Simulation summary

| crystal | case | functional | remark | work function of the unfunctionalized surface [eV] |
|---|---|---|---|---|
| clean Al(111) single-crystal surface | ordered monolayer of the phosphonic acid C18H39O3P (R-PO(OH)2 → RPO3* + H2, R = octadecyl), grafting density 3.63 molecules/nm², 1 per simulation cell | optB88-vdW on rev-vdW-DF2 geometries | not checked against measurements; noisy by about 0.05 eV | 4.22 |
| clean Ir(111) single-crystal surface | ordered monolayer of the alcohol C10H5F17O (R-OH → RO* + ½ H2, R = 1H,1H,2H,2H-perfluorodecyl), grafting density 2.24 molecules/nm², 1 per simulation cell | optB88-vdW on rev-vdW-DF2 geometries | not checked against measurements; noisy by about 0.05 eV | 5.77 |